## bare Ge(100), with buckled dimers (p(2×2)), surface Ge atom (bonded to 2 Ge, and to O of the adsorbate; 0.8 Å below the adsorbate-free surface's top heavy atom) beside reacted N2O (split into N2 (with no bond to the surface) and O (on Ge)), coverage 0.78 per nm²
PBEsol ΔSCF on r2SCAN+rVV10 geometries results
remark: a 3p hole stands in for the 3d one; other products may be lower; less sure, as electrons probably drifted into a level that the hole pulls down
BE(Ge 3d5/2) relative to E_vac of the surface prior to adsorption (single-line experimental calibration): 34.42 eV
ΔBE(Ge 3d5/2) vs. the substrate peak: 0.60 eV

## scission of chemisorbed SiCl3I into adsorbed SiCl3 and adsorbed I on CsCl-type RuSi(110) with Ru/Si termination
rev-vdW-DF2 results
remark: this method missed its lab check
activation energy (E_a) relative to the adsorbed reactant state: 0.30 eV
transition-state energy referenced to the vapor-phase reactant: -0.44 eV